{"formula": "Ga2NTa4", "sg": "Pbam", "case": "neutral v_{N} defect", "xc": "DFT (r2SCAN)", "change of the net moment by a vacancy [μB]": 0.00}
{"formula": "S4Te2Zr3", "sg": "P3m1", "case": "neutral v_{Zr} defect", "xc": "DFT (r2SCAN)", "change of the net moment by a vacancy [μB]": 0.00}